Calculated properties

Compound; Space group; Functional; Result
Hf-Pd-Au compound HfPd2Au6; No. 12; r²SCAN; "C44 62.7 GPa; C55 41.8 GPa; C66 47.5 GPa; C15 0.1 GPa; C25 2.2 GPa; C35 4.0 GPa"
CrAsS; No. 29; r²SCAN; "C44 58.7 GPa; C55 56.6 GPa; C66 58.5 GPa"